pristine TiN(100), N atom (in C2H6N; bonded to 2 C, and to Ti of the surface) of reacted Sn(NMe2)4 (split into C6H18N3Sn (on Ti) and C2H6N (on Ti)), adsorption density 0.86 nm⁻² | RPBE ΔSCF on r2SCAN+rVV10 geometries (remark: not checked against measurements; other products may be lower) | work-function-corrected N 1s binding energy shift (adsorbate-free surface Φ added) from N bonded to 2 C and Sn in tetrakis(dimethylamido)tin(IV) vapour: -2.92 eV
Ru(0001), with a quarter layer of O in hcp hollows (2×2), N atom (in C3H9AlN; bonded to 3 C and Al) of reacted AlH3(NMe3) (split into C3H11AlN (on O and Ru) and H (on Ru)), coverage 0.99 per nm² | r2SCAN ΔSCF on r2SCAN+rVV10 geometries (remark: not checked against measurements; other products may be lower; the hole is probably overscreened in this small cell) | core-level N 1s binding-energy shift (relative to N bonded to 3 C and Al in gaseous AlH3(NMe3), after adding the adsorbate-free surface's work function): 0.31 eV | final-state (screening) part of the N 1s shift (relative to N bonded to 3 C and Al in gaseous AlH3(NMe3), after adding the adsorbate-free surface's work function): -1.53 eV
amorphous Al2O3 between TiN(001) electrodes with 5.2 more O per nm², N atom (bonded to 4 Ti at 1.96 to 2.05 Å; 4.7 Å from the defect's centre; in the electrode's outer plane) at Al on Ti's site (2.0 Å into the amorphous Al2O3 from the electrode's outer plane) in a stack | LAK ΔSCF on r2SCAN geometries (remark: atoms' shifts narrowly missed their lab check; one small model of the interface; the stack has a lower, rebuilt form; includes a wider rearrangement of the stack; atoms move off their sites) | change in the same atom's N 1s binding energy on introducing the defect: -0.28 eV
diamond (C), Si-N pair (SiC–NC), charge -1, atom: N with 2 C at 1.38 Å and 1 Si at 1.62 Å, part of the defect | HSE06 ΔSCF on r2SCAN geometries (remark: such values missed their lab check) | N 1s core-level shift with respect to N_C in the +1 charge state: -6.82 eV
c-BN, H-vacancy pair (H<sub>i</sub>–Vac<sub>B</sub>), charge -2, atom: N with 1 H at 1.05 Å and 3 B at 1.54 Å, 1.1 Å from the defect | PBEsol ΔSCF on r2SCAN geometries (remark: such values missed their lab check) | ΔE<sub>B</sub>(N 1s) relative to the perfect crystal: -1.36 eV
Ir(111), with a quarter layer of O in fcc hollows (2×2), N atom (bonded to 2 H and C, and to Ir of the surface) of intact adsorbed aniline, coverage 0.98 per nm² | r2SCAN ΔSCF on r2SCAN+rVV10 geometries (remark: not checked against measurements; a bond of the surface opens) | core-level N 1s binding-energy shift (relative to N bonded to 2 H and C in gaseous aniline, after adding the adsorbate-free surface's work function): 0.74 eV | initial-state part of the N 1s shift (relative to N bonded to 2 H and C in gaseous aniline, after adding the adsorbate-free surface's work function): 3.73 eV | final-state (screening) part of the N 1s shift (relative to N bonded to 2 H and C in gaseous aniline, after adding the adsorbate-free surface's work function): -2.99 eV
clean Co(0001) surface, N atom (bonded to 2 C and Si, and to Co of the surface) of intact adsorbed SiMe3(NMe2), adsorption density 1.19 nm⁻² | PBEsol ΔSCF on r2SCAN+rVV10 geometries (remark: not checked against measurements) | N 1s core-electron binding energy shift (ΔCEBE) from N with 2 C and one Si as bonded neighbours in an isolated DMATMS molecule, adsorbate-free work function added: 0.45 eV
amorphous Al<sub>2</sub>O<sub>3</sub> with 7.2 OH groups/nm², N atom (in C12H33HfN4; bonded to H, 2 C and Hf; donating an H bond to O) of reacted Hf(NEtMe)4 (turned into C12H33HfN4 (with H from the slab, on O)), adsorption density 0.45 nm⁻² | r2SCAN ΔSCF on r2SCAN+rVV10 geometries (remark: not checked against measurements; one small patch, and a learned potential made the glass; the surface is metastable, as it has a lower form; other products may be lower) | XPS chemical shift of N 1s referenced to N bonded to 2 C and one Hf in TEMAHf vapor: 1.94 eV | initial-state contribution to the N 1s core-level shift relative to N bonded to 2 C and Hf in gas-phase Hf(NEtMe)4: 2.18 eV | ΔBE_final-state(N 1s) relative to N bonded to 2 C and Hf in TEMAHf(g): -0.24 eV
bixbyite In2O3 (space group Ia-3), F on O's site next to N on O's site, charge 0, atom: N with 4 In at 2.12 to 2.17 Å, part of the defect | PBEsol ΔSCF on r2SCAN geometries (remark: such values missed their lab check) | N 1s core-level shift with respect to N_O in the -1 charge state: 0.63 eV
GaN, vacancy-As pair (VN–AsN), charge +1, atom: N with 4 Ga at 1.90 to 2.00 Å, 3.2 Å from the defect | r2SCAN ΔSCF (remark: such values missed their lab check) | ΔE<sub>B</sub>(N 1s) relative to the perfect crystal: 0.61 eV | initial-state contribution to the N 1s core-level shift relative to the perfect crystal: 0.71 eV | final-state term of the N 1s CLS (referenced to the defect-free bulk): -0.10 eV
beta-Si<sub>3</sub>N<sub>4</sub>, vacancy-Al pair (VN–AlSi), charge +2, on the N site with 3 Si at 1.73 Å, atom: N with 2 Si at 1.72 Å and 1 Al at 1.76 Å, 1.8 Å from the defect | HSE06 ΔSCF on r2SCAN geometries (remark: such values missed their lab check) | nitrogen 1s core-electron binding energy minus its value at the same site in the defect-free lattice: 0.51 eV | N 1s core-level shift with respect to the site-averaged pristine bulk value: 0.61 eV
clean C54-TiSi<sub>2</sub>(001) slab, N atom (bonded to 2 C and Hf, and to Ti of the surface; one of 2 alike) of intact adsorbed Hf(NMe2)4, adsorption density 0.64 nm⁻² | r2SCAN ΔSCF on r2SCAN+rVV10 geometries (remark: not checked against measurements; the thin slab distorts; the surface is metastable, as it has a lower form) | work-function-corrected N 1s BE shift (adsorbate-free surface Φ added) relative to N bonded to 2 C and Hf in gas-phase TDMAHf: -0.86 eV | N 1s XPS binding energy shift due to initial-state effects, relative to N attached to 2 C and Hf in TDMAH vapor, with the surface's pre-adsorption work function added: 1.21 eV | final-state (screening) part of the N 1s shift (relative to N bonded to 2 C and Hf in gaseous Hf(NMe2)4, after adding the adsorbate-free surface's work function): -2.07 eV
OH-terminated α-cristobalite SiO<sub>2</sub>(101) bearing 4.9 single Si–OH groups per square nanometer, N atom (in C7H20HfN3; bonded to H, C and Hf; accepting an H bond from O) of the adsorbed product of the step O-Hf(NEtMe)3* + MeNH2 → O-Hf(NHMe)(NEtMe)2* + HNEtMe (earlier: Hf(NEtMe)4 binds at O-H and loses NEtMe as HNEtMe), adsorption density 0.61 nm⁻² | HSE06 ΔSCF on r2SCAN+rVV10 geometries (remark: not checked against measurements; the product may have lower forms) | core-level N 1s binding-energy shift (relative to N bonded to 2 H and C in gaseous MeNH2): -1.76 eV
clean Mo(110) surface, N atom (bonded to 2 C and Hf, and to Mo of the surface; one of 3 alike) of intact adsorbed HfCp(NMe2)3, adsorption density 0.89 nm⁻² | PBEsol ΔSCF on r2SCAN+rVV10 geometries (remark: not checked against measurements) | work-function-corrected N 1s BE shift (adsorbate-free surface Φ added) relative to N coordinated to 2 C and one Hf in tris(dimethylamino)cyclopentadienylhafnium vapor: 0.60 eV
surface-hydroxylated m-HfO<sub>2</sub>(-111) (2.3 OH_t and 2.3 OH_br per nm²), N atom (in C6H18N3Zr; bonded to 2 C and Zr, and to Hf of the surface; one of 2 alike) of the adsorbed product of the step O-H* + Zr(NMe2)4 → O-Zr(NMe2)3* + HNMe2, adsorption density 0.76 nm⁻² | r2SCAN ΔSCF on r2SCAN+rVV10 geometries (remark: not checked against measurements; the product may have lower forms) | N 1s binding energy shift with respect to N bound to 2 C and one Zr in gas-phase TDMAZr: 0.19 eV | N 1s core-level shift in the initial-state approximation, referenced to N with 2 C and one Zr as bonded neighbors in gaseous Zr[N(CH3)2]4: 1.21 eV | final-state (screening) part of the N 1s shift (relative to N bonded to 2 C and Zr in gaseous Zr(NMe2)4): -1.02 eV
Si<sub>3</sub>N<sub>4</sub>/Al<sub>0.25</sub>Ga<sub>0.75</sub>N stack with interfaces on the polar Al<sub>0.25</sub>Ga<sub>0.75</sub>N faces, N atom (bonded to 3 Ga at 1.87 to 1.88 Å; 3.6 Å from the defect's centre; 0.8 Å into the Al0.25Ga0.75N from the interface at the N face (000-1) of Al0.25Ga0.75N) at a Si dangling bond (backed by three N) (charge 0; spin moment 1 μB; 1.0 Å into the amorphous Si3N4 from the interface at the N face (000-1) of Al0.25Ga0.75N) in a stack | HSE06 ΔSCF (remark: atoms' shifts narrowly missed their lab check; one small model of the interface; the mean of any spin-split line) | N 1s core-level shift relative to the mean binding energy inside defect-free Al<sub>0.25</sub>Ga<sub>0.75</sub>N: -0.77 eV
coherently strained Al<sub>0.25</sub>Ga<sub>0.75</sub>N on GaN(0001), N atom (bonded to 4 Ga at 1.95 Å; 1.0 Å into the Al0.25Ga0.75N from the interface at the Ga face (0001) of GaN) in a stack | r2SCAN ΔSCF on HSE06 geometries (remark: atoms' shifts narrowly missed their lab check; one small model of the interface; the alloy is an ordered stand-in; includes this model's interface dipole) | N 1s core-electron binding energy shift (ΔCEBE), with the GaN interior average set to zero: 0.02 eV
bare amorphous InGaZnO4, N atom (bonded to 2 C and Ti, and to Zn of the surface) of intact adsorbed Ti(NMe2)4, coverage 0.86 per nm² | HSE06 ΔSCF on r2SCAN+rVV10 geometries (remark: not checked against measurements; one small patch, and a learned potential made the glass; at best metastable, as a reacted form is lower) | shift in nitrogen 1s binding energy from that of nitrogen bonded to 2 C and Ti in gaseous tetrakis(dimethylamino)titanium: 1.48 eV
clean (-111) face of ZrO<sub>2</sub> in the monoclinic phase, N atom (in C6H18N3Zr; bonded to 2 C and Zr) of reacted Zr(NMe2)4 (split into C6H18N3Zr (on O and Zr) and C2H6N (on Zr)), adsorption density 0.75 nm⁻² | HSE06 ΔSCF on r2SCAN+rVV10 geometries (remark: not checked against measurements; other products may be lower) | N 1s binding energy shift with respect to N bound to 2 C and one Zr in gas-phase TDMAZr: -0.02 eV
AlN(10-10), with one OH on each top Al and one H on each top N, N atom (in C6H18HfN3; bonded to 2 C and Hf; one of 3 alike) of the adsorbed product of the step O-H* + Hf(NMe2)4 → O-Hf(NMe2)3* + HNMe2, coverage 1.08 per nm² | r2SCAN ΔSCF on r2SCAN+rVV10 geometries (remark: not checked against measurements; the surface is metastable, as it has a lower form; the product may have lower forms) | shift of the nitrogen 1s binding energy from that of nitrogen bonded to 2 C and one Hf in tetrakis(dimethylamino)hafnium vapour: -1.10 eV | ΔBE_initial(N 1s) relative to N bound to 2 C and Hf in gas-phase TDMAHf: -0.26 eV | N 1s final-state shift referenced to N bonded to 2 C and Hf in gaseous TDMAHf: -0.84 eV
bare Si(100) slab with p(2×2) dimer buckling, N atom (in C2H6N; bonded to 2 C, and to Si of the surface) of reacted Ta(NMe2)5 (split into C6H18N3Ta (on Si) and 2 × C2H6N (on Si)), adsorption density 0.85 nm⁻² | HSE06 ΔSCF on r2SCAN+rVV10 geometries (remark: not checked against measurements; other products may be lower) | core-level N 1s binding-energy shift (relative to N bonded to 2 C and Ta in gaseous Ta(NMe2)5, the mean over its unlike such atoms): 0.49 eV
adsorbate-free CoSi<sub>2</sub>(111) cut to expose an intact Si-Co-Si sandwich layer, N atom (in C6H18N3Si; bonded to 2 C and Si) of reacted SiH(NMe2)3 (split into C6H18N3Si (on Co and Si) and H (on Co)), adsorption density 0.91 nm⁻² | RPBE ΔSCF on r2SCAN+rVV10 geometries (remark: not checked against measurements; other products may be lower; the hole is probably overscreened in this small cell) | ΔBE(N 1s) vs. N bonded to 2 C and Si in SiH(NMe2)3(g) (adsorbate-free surface work function added): 0.36 eV
pristine RuAl(110), N atom (bonded to 2 C and Ta; one of 3 alike) of intact adsorbed Ta(NMe2)5, adsorption density 1.00 nm⁻² | PBEsol ΔSCF on r2SCAN+rVV10 geometries (remark: not checked against measurements; at best metastable, as a reacted form is lower) | core-level N 1s binding-energy shift (relative to N bonded to 2 C and Ta in gaseous Ta(NMe2)5, 1.45, 1.45 and 2.04 Å from its heavy neighbours, after adding the adsorbate-free surface's work function): -0.12 eV
SiO<sub>2</sub>/Si<sub>3</sub>N<sub>4</sub> stack (structure 2), N atom (bonded to 1 N at 1.55 Å and 3 Si at 1.80 to 1.91 Å; 1.5 Å from the defect's centre; 6.3 Å into the amorphous Si3N4 from the interface) at an N dangling bond (backed by two Si) (charge +1; 5.3 Å into the amorphous Si3N4 from the interface) in a stack | HSE06 ΔSCF (remark: atoms' shifts narrowly missed their lab check; one small model of the interface) | change in the same atom's N 1s binding energy on introducing the defect: 3.02 eV